Computed values

[r2SCAN+rVV10//rev-vdW-DF2] the reaction Ru(PhEt)(chd)* → Ru(cyclo[CH2CHCHCHCHCH])(PhEt)* + H* on Ru(0001) precovered with 7.5 CO per nm², 1.59 nm² cell, PhEt: ethylbenzene, chd: 1,3-cyclohexadiene (remark: the same calculation in rev-vdW-DF2 missed its lab check on clean surfaces' barriers; any barrier to entering the layer is left out): E_TS relative to the gas-phase reactant = -1.56 eV
[RPBE//rev-vdW-DF2] bond scission CH3CH(CH3)OH* → CH3CH(CH3)O* + H* on Mo(110) bearing 1.1 coadsorbed toluene per nm², cell cross-section 1.75 nm^2 (remark: any barrier to entering the layer is left out): E_TS relative to the gas-phase reactant = 0.36 eV